According to DFT (r2SCAN), NbCr₂Si₆ (space group No. 21) has a plasma frequency of 1.10 eV, an rms Fermi velocity ⟨v_F²⟩^(1/2) of 2.24 ×10⁵ m/s, a resistivity–mean free path product (ρλ) of 102 ×10⁻¹⁶ Ω m², a smallest principal plasma frequency of 0.58 eV, a maximum Drude plasma frequency of 1.61 eV and a resistivity × MFP along the best axis of 53.9 ×10⁻¹⁶ Ω m².

According to DFT (r2SCAN), Pt₁₂AgSb₃ (space group No. 123) has a plasma frequency of 2.20 eV, an rms Fermi velocity ⟨v_F²⟩^(1/2) of 2.79 ×10⁵ m/s, a resistivity–mean free path product (ρλ) of 31.1 ×10⁻¹⁶ Ω m², a smallest principal plasma frequency of 1.99 eV, a maximum Drude plasma frequency of 2.30 eV and a resistivity × MFP along the best axis of 30.0 ×10⁻¹⁶ Ω m².

At the DFT (r2SCAN) level, PdTi₂S₄ (space group No. 12) shows a plasma frequency of 2.01 eV, an rms Fermi velocity ⟨v_F²⟩^(1/2) of 3.49 ×10⁵ m/s, a resistivity–mean free path product (ρλ) of 45.0 ×10⁻¹⁶ Ω m², a smallest principal plasma frequency of 1.64 eV, a maximum Drude plasma frequency of 2.36 eV and a resistivity × MFP along the best axis of 32.5 ×10⁻¹⁶ Ω m².

According to DFT (r2SCAN), AgZn₁₁Ga₁₇ (space group No. 8) has a plasma frequency of 4.58 eV, an rms Fermi velocity ⟨v_F²⟩^(1/2) of 6.70 ×10⁵ m/s, a resistivity–mean free path product (ρλ) of 17.2 ×10⁻¹⁶ Ω m², a smallest principal plasma frequency of 4.47 eV, a maximum Drude plasma frequency of 4.68 eV and a resistivity × MFP along the best axis of 16.7 ×10⁻¹⁶ Ω m².

According to DFT (r2SCAN), Y₄RuCu₂In (space group No. 166) has a plasma frequency of 3.76 eV, an rms Fermi velocity ⟨v_F²⟩^(1/2) of 4.99 ×10⁵ m/s, a resistivity–mean free path product (ρλ) of 18.0 ×10⁻¹⁶ Ω m², a smallest principal plasma frequency of 3.06 eV, a maximum Drude plasma frequency of 4.07 eV and a resistivity × MFP along the best axis of 15.5 ×10⁻¹⁶ Ω m².

At the DFT (r2SCAN) level, V₆PtGe (space group No. 200) shows a plasma frequency of 1.76 eV, an rms Fermi velocity ⟨v_F²⟩^(1/2) of 1.25 ×10⁵ m/s and a resistivity–mean free path product (ρλ) of 22.5 ×10⁻¹⁶ Ω m².

According to DFT (r2SCAN), Mg5CuAu6 (space group Immm) has a plasma frequency of 7.68 eV, an rms Fermi velocity ⟨v_F²⟩^(1/2) of 12.2 ×10⁵ m/s, a resistivity–mean free path product (ρλ) of 10.6 ×10⁻¹⁶ Ω m², a smallest principal plasma frequency of 7.33 eV, a maximum Drude plasma frequency of 8.03 eV and a resistivity × MFP along the best axis of 9.73 ×10⁻¹⁶ Ω m².

According to DFT (r2SCAN), BaAu₁₀In (space group No. 47) has a plasma frequency of 4.50 eV, an rms Fermi velocity ⟨v_F²⟩^(1/2) of 6.90 ×10⁵ m/s, a resistivity–mean free path product (ρλ) of 18.0 ×10⁻¹⁶ Ω m², a smallest principal plasma frequency of 3.92 eV, a maximum Drude plasma frequency of 5.11 eV and a resistivity × MFP along the best axis of 15.6 ×10⁻¹⁶ Ω m².

According to DFT (r2SCAN), Hf₂FeGe (space group No. 11) has a plasma frequency of 2.02 eV, an rms Fermi velocity ⟨v_F²⟩^(1/2) of 2.46 ×10⁵ m/s, a resistivity–mean free path product (ρλ) of 31.8 ×10⁻¹⁶ Ω m², a smallest principal plasma frequency of 1.54 eV, a maximum Drude plasma frequency of 2.41 eV and a resistivity × MFP along the best axis of 24.1 ×10⁻¹⁶ Ω m².

According to DFT (r2SCAN), Sc₃CoB₇ (space group No. 63) has a plasma frequency of 2.25 eV, an rms Fermi velocity ⟨v_F²⟩^(1/2) of 2.41 ×10⁵ m/s, a resistivity–mean free path product (ρλ) of 26.0 ×10⁻¹⁶ Ω m², a smallest principal plasma frequency of 1.81 eV, a maximum Drude plasma frequency of 2.91 eV and a resistivity × MFP along the best axis of 16.7 ×10⁻¹⁶ Ω m².

According to DFT (r2SCAN), Sc₂MnRu₃ (space group No. 194) has a plasma frequency of 2.75 eV, an rms Fermi velocity ⟨v_F²⟩^(1/2) of 2.25 ×10⁵ m/s, a resistivity–mean free path product (ρλ) of 15.9 ×10⁻¹⁶ Ω m², a smallest principal plasma frequency of 2.59 eV, a maximum Drude plasma frequency of 2.83 eV and a resistivity × MFP along the best axis of 15.6 ×10⁻¹⁶ Ω m².

According to DFT (r2SCAN), Nb₂Ni₉Zn (space group No. 123) has a plasma frequency of 2.23 eV, an rms Fermi velocity ⟨v_F²⟩^(1/2) of 3.75 ×10⁵ m/s, a resistivity–mean free path product (ρλ) of 44.3 ×10⁻¹⁶ Ω m², a smallest principal plasma frequency of 1.86 eV, a maximum Drude plasma frequency of 2.40 eV and a resistivity × MFP along the best axis of 39.0 ×10⁻¹⁶ Ω m².

According to DFT (r2SCAN), Co₄Ni₁₅Ge (space group No. 123) has a plasma frequency of 4.80 eV, an rms Fermi velocity ⟨v_F²⟩^(1/2) of 3.10 ×10⁵ m/s, a resistivity–mean free path product (ρλ) of 9.57 ×10⁻¹⁶ Ω m², a smallest principal plasma frequency of 4.02 eV, a maximum Drude plasma frequency of 5.15 eV and a resistivity × MFP along the best axis of 8.02 ×10⁻¹⁶ Ω m².

At the DFT (r2SCAN) level, MgPt₂ (space group No. 141) shows a plasma frequency of 4.41 eV, an rms Fermi velocity ⟨v_F²⟩^(1/2) of 5.62 ×10⁵ m/s, a resistivity–mean free path product (ρλ) of 15.4 ×10⁻¹⁶ Ω m², a smallest principal plasma frequency of 3.62 eV, a maximum Drude plasma frequency of 4.75 eV and a resistivity × MFP along the best axis of 13.3 ×10⁻¹⁶ Ω m².

At the r2SCAN+rVV10 level, diindium selenide (space group No. 12) shows a plasma frequency of 3.48 eV, an rms Fermi velocity ⟨v_F²⟩^(1/2) of 6.52 ×10⁵ m/s, a resistivity–mean free path product (ρλ) of 29.0 ×10⁻¹⁶ Ω m², a smallest principal plasma frequency of 3.30 eV, a maximum Drude plasma frequency of 3.74 eV and a resistivity × MFP along the best axis of 24.9 ×10⁻¹⁶ Ω m².

According to DFT (r2SCAN), Ti₆PtAu (space group No. 200) has a plasma frequency of 2.24 eV, an rms Fermi velocity ⟨v_F²⟩^(1/2) of 2.05 ×10⁵ m/s and a resistivity–mean free path product (ρλ) of 21.8 ×10⁻¹⁶ Ω m².

At the DFT (r2SCAN) level, Rh₂AgZn₃ (space group No. 65) shows a plasma frequency of 4.76 eV, an rms Fermi velocity ⟨v_F²⟩^(1/2) of 9.15 ×10⁵ m/s, a resistivity–mean free path product (ρλ) of 20.2 ×10⁻¹⁶ Ω m², a smallest principal plasma frequency of 4.47 eV, a maximum Drude plasma frequency of 4.96 eV and a resistivity × MFP along the best axis of 17.9 ×10⁻¹⁶ Ω m².

According to DFT (r2SCAN), Sc₆Mg₃O (space group No. 166) has a plasma frequency of 1.56 eV, an rms Fermi velocity ⟨v_F²⟩^(1/2) of 1.53 ×10⁵ m/s, a resistivity–mean free path product (ρλ) of 34.1 ×10⁻¹⁶ Ω m², a smallest principal plasma frequency of 1.48 eV, a maximum Drude plasma frequency of 1.70 eV and a resistivity × MFP along the best axis of 29.1 ×10⁻¹⁶ Ω m².

According to DFT (r2SCAN), Pd₅ZnAl₆ (space group No. 10) has a plasma frequency of 6.62 eV, an rms Fermi velocity ⟨v_F²⟩^(1/2) of 9.95 ×10⁵ m/s, a resistivity–mean free path product (ρλ) of 11.5 ×10⁻¹⁶ Ω m², a smallest principal plasma frequency of 6.20 eV, a maximum Drude plasma frequency of 7.05 eV and a resistivity × MFP along the best axis of 10.2 ×10⁻¹⁶ Ω m².

According to r2SCAN+rVV10, SrCaCuAl (space group R3m) has a plasma frequency of 3.80 eV, an rms Fermi velocity ⟨v_F²⟩^(1/2) of 4.84 ×10⁵ m/s, a resistivity–mean free path product (ρλ) of 18.3 ×10⁻¹⁶ Ω m², a smallest principal plasma frequency of 3.61 eV, a maximum Drude plasma frequency of 3.90 eV and a resistivity × MFP along the best axis of 18.1 ×10⁻¹⁶ Ω m².

According to DFT (r2SCAN), Hf₄Al₂CN (space group No. 164) has a plasma frequency of 3.94 eV, an rms Fermi velocity ⟨v_F²⟩^(1/2) of 5.15 ×10⁵ m/s, a resistivity–mean free path product (ρλ) of 17.2 ×10⁻¹⁶ Ω m², a smallest principal plasma frequency of 3.57 eV, a maximum Drude plasma frequency of 4.11 eV and a resistivity × MFP along the best axis of 17.2 ×10⁻¹⁶ Ω m².

According to DFT (r2SCAN), Ba₈Pt₃Au₂ (space group No. 12) has a plasma frequency of 1.55 eV, an rms Fermi velocity ⟨v_F²⟩^(1/2) of 2.83 ×10⁵ m/s, a resistivity–mean free path product (ρλ) of 61.8 ×10⁻¹⁶ Ω m², a smallest principal plasma frequency of 1.28 eV, a maximum Drude plasma frequency of 1.78 eV and a resistivity × MFP along the best axis of 49.3 ×10⁻¹⁶ Ω m².

According to DFT (r2SCAN), MoCrNiRu (space group Pmmm) has a plasma frequency of 4.77 eV, an rms Fermi velocity ⟨v_F²⟩^(1/2) of 4.28 ×10⁵ m/s, a resistivity–mean free path product (ρλ) of 10.2 ×10⁻¹⁶ Ω m², a smallest principal plasma frequency of 3.74 eV, a maximum Drude plasma frequency of 5.60 eV and a resistivity × MFP along the best axis of 8.07 ×10⁻¹⁶ Ω m².

According to DFT (r2SCAN), Y₃WB₇ (space group No. 63) has a plasma frequency of 1.47 eV, an rms Fermi velocity ⟨v_F²⟩^(1/2) of 2.90 ×10⁵ m/s, a resistivity–mean free path product (ρλ) of 72.2 ×10⁻¹⁶ Ω m², a smallest principal plasma frequency of 1.32 eV, a maximum Drude plasma frequency of 1.71 eV and a resistivity × MFP along the best axis of 54.6 ×10⁻¹⁶ Ω m².

At the DFT (r2SCAN) level, La₈GaGe₅ (space group No. 82) shows a plasma frequency of 1.34 eV, an rms Fermi velocity ⟨v_F²⟩^(1/2) of 1.96 ×10⁵ m/s, a resistivity–mean free path product (ρλ) of 59.7 ×10⁻¹⁶ Ω m², a smallest principal plasma frequency of 1.26 eV, a maximum Drude plasma frequency of 1.38 eV and a resistivity × MFP along the best axis of 59.6 ×10⁻¹⁶ Ω m².

According to DFT (r2SCAN), MgPdCuGe (space group No. 216) has a plasma frequency of 6.82 eV, an rms Fermi velocity ⟨v_F²⟩^(1/2) of 9.81 ×10⁵ m/s and a resistivity–mean free path product (ρλ) of 10.6 ×10⁻¹⁶ Ω m².

At the DFT (r2SCAN) level, Yb₃Rh₃Ga₈ (space group No. 71) shows a plasma frequency of 2.94 eV, an rms Fermi velocity ⟨v_F²⟩^(1/2) of 3.01 ×10⁵ m/s, a resistivity–mean free path product (ρλ) of 18.6 ×10⁻¹⁶ Ω m², a smallest principal plasma frequency of 2.32 eV, a maximum Drude plasma frequency of 3.51 eV and a resistivity × MFP along the best axis of 13.2 ×10⁻¹⁶ Ω m².

According to DFT (r2SCAN), La₃Rh₄In₄ (space group No. 71) has a plasma frequency of 3.26 eV, an rms Fermi velocity ⟨v_F²⟩^(1/2) of 4.22 ×10⁵ m/s, a resistivity–mean free path product (ρλ) of 21.0 ×10⁻¹⁶ Ω m², a smallest principal plasma frequency of 2.58 eV, a maximum Drude plasma frequency of 4.04 eV and a resistivity × MFP along the best axis of 14.2 ×10⁻¹⁶ Ω m².

According to DFT (r2SCAN), BaCa₂Ge₂ (space group No. 11) has a plasma frequency of 1.39 eV, an rms Fermi velocity ⟨v_F²⟩^(1/2) of 2.95 ×10⁵ m/s, a resistivity–mean free path product (ρλ) of 93.7 ×10⁻¹⁶ Ω m², a smallest principal plasma frequency of 0.47 eV, a maximum Drude plasma frequency of 2.16 eV and a resistivity × MFP along the best axis of 47.1 ×10⁻¹⁶ Ω m².

At the DFT (r2SCAN) level, La₇Ru₂Ag₂ (space group No. 65) shows a plasma frequency of 2.55 eV, an rms Fermi velocity ⟨v_F²⟩^(1/2) of 2.82 ×10⁵ m/s, a resistivity–mean free path product (ρλ) of 23.3 ×10⁻¹⁶ Ω m², a smallest principal plasma frequency of 2.37 eV, a maximum Drude plasma frequency of 2.79 eV and a resistivity × MFP along the best axis of 19.9 ×10⁻¹⁶ Ω m².

According to DFT (r2SCAN), Sr₂Au₂Ga (space group No. 15) has a plasma frequency of 3.22 eV, an rms Fermi velocity ⟨v_F²⟩^(1/2) of 3.91 ×10⁵ m/s, a resistivity–mean free path product (ρλ) of 21.0 ×10⁻¹⁶ Ω m², a smallest principal plasma frequency of 2.90 eV, a maximum Drude plasma frequency of 3.75 eV and a resistivity × MFP along the best axis of 16.3 ×10⁻¹⁶ Ω m².

According to DFT (r2SCAN), YCoAl₃ (space group No. 62) has a plasma frequency of 3.06 eV, an rms Fermi velocity ⟨v_F²⟩^(1/2) of 3.85 ×10⁵ m/s, a resistivity–mean free path product (ρλ) of 22.2 ×10⁻¹⁶ Ω m², a smallest principal plasma frequency of 1.93 eV, a maximum Drude plasma frequency of 4.26 eV and a resistivity × MFP along the best axis of 12.0 ×10⁻¹⁶ Ω m².